Simulation summary

According to HSE06 on r²SCAN geometries, an O atom (bonded to 1 Ga and 3 Zn; 2.92 Å from the defect) at interstitial H (charge +1; as a hydroxyl; nearest metals Ga at 2.5 Å, Zn at 2.7 Å, Zn at 2.7 Å, In at 2.8 Å and Zn at 2.8 Å) in InGaZnO4 (amorphous, quench rate = 3 K/ps) (remark: such values missed their lab check; a learned potential made the glass) has a ¹⁷O C_Q of 2.81 MHz.